Computed values

HISS run on CaIn2SnO6 (R3, rhombohedral), under 9 GPa pressure finished: lowest optical phonon at the zone centre (negative if imaginary) = 149.0 cm⁻¹
HSE06 run on Sc2Cu2S2TeSe (Cm, monoclinic) finished: calculated band gap = 1.19 eV
LDA run on V5Ge (Cmmm, orthorhombic), under 15 GPa pressure finished: density of states within about 0.2 eV of the Fermi level = 0.862 states/eV per atom
r²SCAN run on SrYScTe4 (P2/m, monoclinic) finished: hole mass (harmonic mean over directions) = 0.360 m_e, energy of mixing from SrY2Te4 and SrSc2Te4 in the P2/m structure = 3.714 meV/atom
GGA-PBEsol run on Zr2TiCu (P4/mmm, tetragonal), +3% (100) biaxial strain finished: volume = 18.7 Å³ per atom
GGA-PBEsol run on Sn2Pb3Se2Te3 (R3m), -0.8% uniaxial strain along [1-100] finished: lowest optical phonon at the zone centre (negative if imaginary) = 34.13 cm⁻¹
LAK run on LiCu3 (Pm-3m) finished: energy of formation = 0.01 eV per atom
SevenNet-0 (machine-learned potential) run on HfTiRu2 (Fm-3m, cubic), +2.4% (001) biaxial strain (remark: without LO-TO splitting) finished: top optical phonon = 172 cm⁻¹
r²SCAN run on Al4PN2Sb (Pm, monoclinic) finished: lowest optical phonon at the zone centre (negative if imaginary) = 102.3 cm⁻¹
r²SCAN run on GePtS3Se (C2/m, monoclinic) finished: mean electron mass = 0.38 electron masses
GGA-PBEsol run on SrRuTeO6 (P312, trigonal), under 20 GPa pressure finished: volume = 12.0 Å³ per atom
LDA run on SrGeSSe (P4/mmm, tetragonal) finished: volume = 24.1 Å³ per atom
r2SCAN+D4 run on Zn3Al2Se6 (R3, rhombohedral) finished: mean electron mass = 0.17 electron masses
GGA-PBEsol run on LiSn2I5 (C2) finished: density = 4.813 g/cm³, mean distance to the nearest neighbour = 2.986 Å, lattice constant a = 13.84 Å, lattice constant b = 6.251 Å, lattice constant c = 9.721 Å, β of the conventional cell = 133.9 °
r²SCAN run on Al2PN (P4/mmm, tetragonal) (remark: doubtful: the cell and its end members may not have kept one structure) finished: energy of mixing from AlN and AlP in the Fm-3m structure = 647.6 meV/atom
LDA run on LiRbK2OI2 (I4mm, tetragonal) finished: volume = 30.3 Å³ per atom
PET-OMAD-S (machine-learned potential) run on BaSrSn (F-43m, cubic) finished: volume = 44.3 Å³ per atom
DD-RSH-CAM run on Sr3CaS2O2 (P4/mmm, tetragonal) finished: calculated band gap = 4.53 eV
rMGGAC run on SrMgS2 (P4/mmm, tetragonal), with the lattice vectors of CaMgS2 finished: calculated band gap = 2.98 eV
LDA run on zinc-blende ZnS (F-43m, cubic) finished: calculated smallest direct gap = 2.062 eV [experimental value: band gap 3.68 eV (zincblende, 300 K)]
r²SCAN run on AgInTe2 (R-3m, rhombohedral), with the lattice vectors of AgBiTe2 finished: mean Fermi velocity = 5.137 10⁵ m/s
HSE06 run on Ga3AlAsBi3 (Pmm2), on the lattice of Ga3AlAsSb3 finished: calculated band gap = 0.00 eV
GGA-PBEsol run on Ta3Nb2N5 (P-6m2, hexagonal) finished: elastic constant C33 = 838.2 GPa, elastic constant C44 = 246.9 GPa, Poisson's ratio (Hill average) = 0.217, longitudinal speed of sound in a polycrystal = 7.391 km/s, transverse speed of sound in a polycrystal = 4.441 km/s, elastic Debye temperature = 664.9 K
PET-OMAD-S (machine-learned potential) run on CaRhN (P4_2/mmc, tetragonal) finished: bulk modulus = 99 GPa
HISS run on Cd3GeI8 (R-3m, rhombohedral) finished: calculated band gap = 2.75 eV
mTASK run on CsRbTl2Hg2S4 (P2), -0.5% biaxial strain in the (001) plane finished: calculated band gap = 3.43 eV
MACE-MPA-0 (machine-learned potential) run on Sc3ZnGa3Ge2 (P-62m) finished: elastic constant C44 = 50.96 GPa, Poisson's ratio (Hill average) = 0.321, longitudinal speed of sound in a polycrystal = 4.792 km/s, transverse speed of sound in a polycrystal = 2.461 km/s, elastic Debye temperature = 313.3 K
r2SCAN+D3(BJ) run on CdIn2Te2Se2 (C2) finished: hole mass (harmonic mean over directions) = 0.245 m_e
HSE06 run on HfPt2Ga (P63/mmc) finished: elastic constant C33 = 338.5 GPa, elastic constant C44 = 63.69 GPa, Poisson's ratio (Hill average) = 0.332, longitudinal speed of sound in a polycrystal = 4.392 km/s, transverse speed of sound in a polycrystal = 2.204 km/s, elastic Debye temperature = 286.1 K
r²SCAN run on MnPtO3 (R-3, rhombohedral) finished: net moment = 0.00 μB per atom
GGA-PBEsol run on TaW3Ru2 (Cmmm) finished: lowest optical phonon at the zone centre (negative if imaginary) = -26.08 cm⁻¹
MACE-MPA-0 (machine-learned potential) run on Cu2CdGeTe4 (I-42m, tetragonal) finished: energy of formation = -0.21 eV per atom